Calculations on the etch step (*O)3SiF + H2S(g) → (*O)2SiF(SH) + *OH (H2S breaking the Si-O back bond) on α-cristobalite SiO2 cut along the (101) plane and hydroxylated to 4.9 Q³ Si–OH groups per nm² (simulation cell of 1.63 nm²) with r2SCAN+rVV10 yield a length of the new Si-S bond in the product of 2.14 Å and a length of the new O-H bond in the product of 0.97 Å.